{"formula": "hydroxylated α-cristobalite SiO2(101) with 4.9 single silanols per nm²", "case": "reaction O-Zr(C5H5)(NMe2)2* + O3 → O-Zr(C5H5)(NMe2)(NMeCH2-OOOH)* (oxidant's insertion; following O-H* + ZrCp(NMe2)3 → O-Zr(C5H5)(NMe2)2* + HNMe2; the grafted Zr is bonded to one O of the surface), 1.63 nm² supercell", "xc": "RPBE//r2SCAN+rVV10", "remark": "not checked against measurements; a lower path may exist; an electron probably moves on adsorption; one determinant describes ozone poorly; the surface has already gained unpaired spins", "ΔE‡ (from the adsorbed state) [eV]": 0.46}
{"formula": "otherwise H-covered Si(001) with a (2×1) reconstruction", "case": "reaction SiHCl3(g) → SiHCl2* + Cl* (dissociative adsorption) at neighbouring atoms of two dimers in one row (bare Si and bare Si), 2.36 nm² supercell", "xc": "rev-vdW-DF2//r2SCAN+rVV10", "remark": "r2SCAN+rVV10 missed its lab check on barriers", "ΔE‡ (from the adsorbed state) [eV]": 0.16, "ΔE_TS with reactants at infinite separation as reference [eV]": -0.26, "reverse barrier [eV]": 2.33, "ΔE‡_overall, largest rise from any state to a subsequent one [eV]": 0.16}